Simulation summary

Compound & System & Theory & Remark & Result \\
\hline
fluorinated monoclinic HfO2(-111), with 18.3 F per nm² & surface Hf atom (bonded to 5 F and 4 O; 2.1 Å below the surface's top heavy atom; one of 3 alike) & PBEsol ΔSCF on r²SCAN+rVV10 geometries & its lab check passed, but had no case like this; the surface is metastable, as it has a lower form; less sure for a transition metal in a compound & ΔBE(Hf 4f7/2) vs. the substrate peak 1.28 eV \\
(101) face of alpha-cristobalite SiO$_2$ carrying 4.9 hydroxyls per square nanometre as single silanols & Hf atom (in C4H14HfN3; bonded to 3 N, and to 2 O of the surface) of the adsorbed product of the step O-Hf(C5H5)(NMe2)2* + NH3 → O-Hf(NH2)(NMe2)2* + CpH (earlier: HfCp(NMe2)3 binds at O-H and loses NMe2 as HNMe2), adsorbed at an areal density of 0.61/nm² & r²SCAN ΔSCF on r²SCAN+rVV10 geometries & not checked against measurements; the product may have lower forms; less sure for a transition metal in a compound & ΔBE(Hf 4f7/2) relative to Hf bonded to 3 N and 5 C in HfCp(NMe2)3(g) 0.64 eV; initial-state part of the Hf 4f7/2 shift (relative to Hf bonded to 3 N and 5 C in gaseous HfCp(NMe2)3) 0.82 eV; final-state (screening) part of the Hf 4f7/2 shift (relative to Hf bonded to 3 N and 5 C in gaseous HfCp(NMe2)3) -0.18 eV \\